Computed values

| formula | symmetry | system | method | remark | thermopower S with 1e+18 carriers/cm³ at 600 K [μV K⁻¹] | thermopower S with 1e+19 carriers/cm³ at 600 K [μV K⁻¹] | thermopower S with 1e+20 carriers/cm³ at 600 K [μV K⁻¹] | thermopower S with 1e+21 carriers/cm³ at 600 K [μV K⁻¹] |
|---|---|---|---|---|---|---|---|---|
| orthorhombic scandium(III) telluride | #70 | n-type conduction | r²SCAN + SOC | The undoped crystal's own electrons and holes change the coefficient by 10 μV/K or more up to 10²⁰ per cm³ at 300 K, up to 10²⁰ at 600 K and up to 10²⁰ at 900 K, and the second set's often at heavier doping and lower temperature too. Those values hang on the overlap, and on giving electrons and holes the same relaxation time. r2SCAN can close a real gap. HSE06 gives these bands a gap of 0.26 eV | -18 | -35 | -129 | -63 |